Calculations on the Zn_Al–Hᵢ pair in alpha-Al₂O₃ (C1-symmetric defect with net charge 0) with PBEsol at r²SCAN's lattice yield a bond length r(H–O) in the defect centre of 1.016 angstrom and a d(H···O) from the defect H to the closest acceptor it faces of 1.687 angstrom.

With PBEsol at r²SCAN's lattice, we obtain for the Sn_Si–Hᵢ pair in α-quartz SiO₂ (C1-symmetric defect with net charge -1) a d(H–O) at the defect (72-atom host supercell, 1 k-point) of 1.016 angstrom and a r(H···O) (defect H to nearest acceptor it faces, 72-site cell, 1×1×1 k-mesh) of 1.476 angstrom.

With PBEsol at r²SCAN's lattice, we obtain for the Va_Zr–Hᵢ pair in monoclinic ZrO₂ (C1-symmetric defect with net charge -3) (remark: the structure may be metastable in r2SCAN) a bond length r(H–O) in the defect centre of 1.008 angstrom and a d(H···O) from the defect H to the closest acceptor it faces of 1.737 angstrom.